Sr₂FeO₃Cl (P4/nmm, #129) (at 300 kelvin) was studied in r2SCAN+U, where its frequency ω at which the normalized cumulative κL reaches 50% equals 72 1/cm and its frequency ω at which the normalized cumulative κL reaches 90% equals 310 1/cm. La₅Mo₂O₁₂ (P1, #1) (at 300 kelvin) was studied in r2SCAN+U, where its frequency ω at which the normalized cumulative κL reaches 50% equals 51 1/cm and its frequency ω at which the normalized cumulative κL reaches 90% equals 125 1/cm. Within r2SCAN+rVV10, C₈H₁₆N₂O₈S₂ (P1̄, #2) is found to have a cv at 298 K of 1.09 J g⁻¹ K⁻¹. Within r2SCAN, BaLaAlO₄ (P2₁2₁2₁, #19) is found to have an average frequency weighted by the Ba partial VDOS of 104 1/cm, an average frequency weighted by the La partial VDOS of 135 1/cm, an average frequency weighted by the Al partial VDOS of 489 1/cm and an average frequency weighted by the O partial VDOS of 383 1/cm.